DFT results

When a film, in (11-20) orientation, of Y2AsSb (about 8 Å thick, orientation given in the ordered crystal's axes, with lutetium in place of the outermost yttrium) is calculated with DFT-PBEsol, the calculated bandgap energy is 0.00 eV. When As_N (next to 4 Ta) in ZrTa2N4 (space group Cmcm) (6.25% As doping) is calculated with r2SCAN+D3(BJ) (remark: doubtful: the cells may differ in a second way, such as a distortion that only some of them made, so their differences needn't come from the stated change), the density of states N(E) averaged over approximately E_F ± 0.4 eV is 0.215 states/eV per atom. We ran DFT-HSE06 on the (010) facet of InAlPAs (space group Cm) (4.1 Å thick film) and found that its surface energy σ is 0.57 J m⁻². We ran optPBE-vdW on Ti2W2CN (space group I-4m2) and found that its density of states N(E) averaged over approximately E_F ± 0.2 eV is 0.741 states/eV per atom. When AuCu5Sn6 (space group R-3) is calculated with DFT-r2SCAN, the lattice parameter a is 7.244 Å and the lattice constant c is 15.31 Å. When the (110) facet of VMnAl2 (space group F-43m) (8.3 Å thick film) is calculated with DFT (LDA) (remark: doubtful: it includes the strain energy of another functional's geometry), the surface energy σ is 2.70 J m⁻². We ran SCAN+rVV10 on a neutral Br vacancy in CsScCdBr6 (space group P312) (27-atom cell, from the pure elements) (remark: doubtful: it includes the strain energy of another functional's geometry) and found that its defect formation energy is 3.66 eV. When Li_i⁰ in YCuSe2 (space group P2_1/c) (32-atom host supercell, chemical potentials taken from the elemental phases) is calculated with PET-OMAD-S (machine-learned potential), the defect formation energy is -0.45 eV. When W_Ta in Ti7TaC4 (space group R3m) (1/4 substitution) is calculated with vdW-DF3-opt2, the density of states N(E) averaged over approximately E_F ± 0.4 eV is 0.605 states/eV per atom. We ran HSEsol on Cu substituting for Ga in CaRh3GaGe (space group P-6m2) (1 in 6) and found that its density of states N(E) averaged over approximately E_F ± 0.4 eV is 0.345 states/eV per atom. When V2FeS4 (space group C2/m) is calculated with DFT-HSE06, the maximum atom-resolved spin moment is 3.410 μB. When v_Rb⁰ in RbSnCl3 (space group R-3) (supercell of 30 atoms) is calculated with DFT-r2SCAN, the net μ_spin per cell is 1 μB and the maximum atom-resolved spin moment is 0.134 μB. We ran DFT-r2SCAN on H_N in theta-TaN (25% H doping) and found that its density of states N(E) averaged over approximately E_F ± 0.4 eV is 0.307 states/eV per atom. We ran DFT-PBEsol on BaAg2SnTeS2Se (space group P1) (remark: doubtful: the cell and its end members may not have kept one structure) and found that its excess enthalpy over a mechanical mixture of P1 BaAg2SnS3Se and P1 BaAg2SnTe3Se is 17.44 meV atom⁻¹. We ran DFT-PBEsol on the (010) facet of InGaS2Se (space group Cm) (5.7 Å thick film) and found that its surface energy σ is 0.45 J m⁻². When a neutral Au vacancy in Sr4AuN2I (space group R-3m) (32-atom cell) is calculated with r2SCAN+D3(BJ), the net μ_spin per cell is 1 μB and the maximum atom-resolved spin moment is 0.043 μB. We ran DFT-HSE06 on Ge substituting for Ga (next to 2 As and 2 Sb) in Ga2Al2AsSb3 (space group Pmm2) (1 in 8) and found that its calculated maximum gap around the Fermi energy is 0.358 eV and its calculated E_LUMO − E_HOMO is 0.000 eV. We ran DFT-HSE06 on Ga substituting for Si (8-fold site) in BaPd6Si4 (space group P-6m2) (1 in 12) and found that its substitution energy E_sub is -0.26 eV. We ran AM05 on Mo_Cr in ScCrO4 (space group Cmcm) (1/6 substitution) (remark: doubtful: it includes the strain energy of another functional's geometry) and found that its substitution energy E_sub is -0.17 eV. When Na substituting for Li in Rb2LiCdF6 (space group Fm-3m) (1 in 4) is calculated with DFT-r2SCAN, the lattice parameter a is 8.478 Å, the mean distance between the dopant and its 6 nearest neighbours is 2.166 Å and the relative variation of the volume per atom is 2.986 %. We ran DFT-HSE06 on the (110) facet of Mg5Pd (space group P4/mmm) (9.1 Å thick film) (remark: doubtful: it includes the strain energy of another functional's geometry) and found that its surface energy σ is 0.84 J m⁻². When the (11-20) facet of YRh2PdGa4 (space group R-3m) (8.4 Å thick film) is calculated with DFT-PBEsol, the density of states N(E) averaged over approximately E_F ± 0.2 eV is 0.509 states/eV per atom. We ran DFT-HSE06 on Au_Mg⁰ in Ca3Mg2Au3 (space group P6_3/mcm) (supercell of 32 atoms) and found that its density of states N(E) averaged over approximately E_F ± 0.4 eV is 0.443 states/eV per atom. We ran rVV10 on Pt2Te2Se3S5 (space group P1) and found that its mean atomic volume is 23.8 Å3/atom. When the (110) facet of LaPtAuGa2 (space group P4/nmm) (4.4 Å thick film) is calculated with DFT-PBEsol, the work function Φ is 3.44 eV. When a neutral As vacancy in NaNiAsO4 (space group P-1) (42-atom cell) is calculated with N12-SX, the calculated maximum gap around the Fermi energy is 2.308 eV, the calculated E_LUMO − E_HOMO is 2.308 eV, the net μ_spin per cell is 13 μB and the maximum atom-resolved spin moment is 1.721 μB. When a film, in (010) orientation, of RuCuO4 (approximately 9 Å in thickness, {100}-oriented in the parent tetragonal frame, nitrogen in place of the outermost oxygen) is calculated with DFT-HSE06, the density of states N(E) averaged over approximately E_F ± 0.2 eV is 0.242 states/eV per atom. We ran r2SCAN+SOC on the (010) facet of RbGaP (space group C2/m) (5.9 Å thick film) and found that its surface energy σ is 0.40 J m⁻². When Sc_Hf⁰ (site 2 of 2) in Sc2Hf3NbN6 (space group C2/m) (36-atom host supercell, chemical potentials taken from the elemental phases) is calculated with DFT-r2SCAN (remark: doubtful), the defect formation energy is -0.74 eV. We ran vdW-DF3-opt1 on a 2D sheet of Hf4TiSSe9 (space group Cm) (1 monolayer) and found that its E_form is -1.28 eV atom⁻¹. We ran r2SCAN+SOC on the (11-20) facet of Sc4InGaN2 (space group P-6m2) (8.0 Å thick film) (remark: doubtful: it includes the strain energy of another functional's geometry) and found that its surface energy σ is 1.52 J m⁻². When Si_Al (site 3 of 7) in CuAl3 (space group P-3m1) (2.08% Si doping) is calculated with BEEF-vdW, the density of states N(E) averaged over approximately E_F ± 0.4 eV is 0.358 states/eV per atom.